{"compound": "SrIr4Ga2Ge4", "space_group": "I-42m", "system": "(001) surface, 13.4 Å film", "method": "DFT-LDA", "density of states within about 0.2 eV of the Fermi level [states/eV per atom]": 0.376}
{"compound": "ScTe₃", "space_group": "Cmcm, #63", "method": "r2SCAN meta-GGA", "remark": "doubtful: it includes the strain energy of another functional's geometry", "formation energy [eV/atom]": -0.80}
{"compound": "Ir₂Ga", "space_group": "P2/m, #10", "system": "neutral Ir vacancy (next to 2 Ga and 10 Ir), calculated in a cell of 24 atoms", "method": "r2SCAN meta-GGA", "density of states within about 0.4 eV of the Fermi level [states/eV per atom]": 0.576}
{"compound": "Mn₃C₂(0001)", "space_group": "R3̄c, #167", "system": "t_film = 8.8 Å", "method": "r2SCAN meta-GGA", "computed band gap [eV]": 0.00}
{"compound": "TaAs₂", "space_group": "C2/m, #12", "system": "neutral As vacancy (8-fold site), 36-atom host supercell, Ta-rich regime", "method": "r2SCAN+D3(BJ)", "formation energy [eV]": 2.46}
{"compound": "LaCo4B", "space_group": "P6/mmm", "system": "Sr substituting for La (20-fold site), 1 in 6", "method": "GGA-PBEsol", "substitution energy [eV]": 1.43}
{"compound": "Mg₂BeCdS₄", "space_group": "R3m, #160", "method": "HSE06 hybrid DFT", "computed widest gap near the Fermi level [eV]": 3.232, "computed gap between filled and empty levels [eV]": 3.232}
{"compound": "CaScZnGa", "space_group": "F4̄3m, #216", "method": "DFT-LDA", "density of states within about 0.2 eV of the Fermi level [states/eV per atom]": 0.545, "mean Fermi velocity [10⁵ m/s]": 4.170}
{"compound": "InAl₅As₆", "space_group": "Pm, #6", "method": "r2SCAN meta-GGA", "volume [Å³/atom]": 23.7}
{"compound": "Ba2Pt3ZnSi4", "space_group": "C222", "system": "La substituting for Ba, 1 in 6", "method": "HSE06 hybrid DFT", "density of states within about 0.4 eV of the Fermi level [states/eV per atom]": 0.351}
{"compound": "Nb₁₂MoAl₃", "space_group": "Pmmm, #47", "system": "Al-site Hg (site 1 of 2), 1-in-6 replacement", "method": "optB86b-vdW", "remark": "doubtful: it includes the strain energy of another functional's geometry", "substitution energy [eV]": 0.93}
{"compound": "CdHg2S3", "space_group": "Cc", "system": "(010) surface, 6.2 Å film", "method": "PET-MAD-S 1.6+D3(BJ) (machine-learned potential)", "surface energy [J/m2]": 0.50}
{"compound": "TaWN", "space_group": "P31m, #157", "system": "neutral N vacancy (site 1 of 2), calculated in a cell of 27 atoms", "method": "optB88-vdW", "density of states within about 0.4 eV of the Fermi level [states/eV per atom]": 0.503}
{"compound": "RbO₈", "space_group": "P4/mmm, #123", "system": "neutral H in an interstitial position, 36-atom host supercell, O-rich regime", "method": "DFT-LDA", "remark": "doubtful: a missing or small moment may come from starting with too little spin, or none", "formation energy [eV]": 2.31}
{"compound": "Ba2Ag4Sn3Ge", "space_group": "Amm2", "method": "r2SCAN meta-GGA", "density of states within about 0.4 eV of the Fermi level [states/eV per atom]": 0.363, "shear modulus (Hill average) [GPa]": 28.45, "Young's modulus (Hill average) [GPa]": 73.10, "energy of mixing from BaAg2Sn2 and BaAg2Ge2 in the I4/mmm structure [meV/atom]": -3.125, "Poisson's ratio (Hill average)": 0.285, "longitudinal speed of sound in a polycrystal [km/s]": 3.611}
{"compound": "SrSbS₂I(010)", "space_group": "P2₁/m, #11", "system": "t_film = 13.1 Å", "method": "HSE06 hybrid DFT", "computed smallest direct gap [eV]": 2.743}